{"formula": "HfNi4As2", "sg": "P42/mnm", "case": "r2SCAN structure", "xc": "HSE06 hybrid DFT", "mean Fermi velocity [×10⁵ m/s]": 4.17}
{"formula": "isolated neutral Na–Zn atom pair", "case": "lowest state identified, atoms colliding head-on, vs. initial relative kinetic energy", "xc": "scalar-relativistic Hartree-Fock", "remark": "not checked against measurements", "distance of closest approach (at 1000 eV) [Å]": 0.4329, "distance of closest approach (at 3000 eV) [Å]": 0.2852}
{"formula": "gas-phase dissociative ionization e⁻ + CuCp2 → CuCp + Cp⁺ + 2 e⁻", "xc": "B2GP-PLYP-D3(BJ)//ωB97X-D3(BJ)", "remark": "not checked against measurements", "thermochemical threshold energy at 0 K [eV]": 9.64}
{"formula": "gaseous SnCl(NMe2)2⁺", "case": "singlet, cation of: chlorobis(dimethylamido)tin", "xc": "ωB97M-V//ωB97X-D3(BJ)", "remark": "a ground state's spin is unsure", "electronic energy of the triplet relative to the singlet [eV]": 0.05}